Computed values

Co at the Σ9 (221)[1-10] symmetric tilt grain boundary in fcc Rh, substituting for Rh, 1.15 solute atoms per nm² by DFT (PBEsol) => μ(Co solute) 1.54 μ_B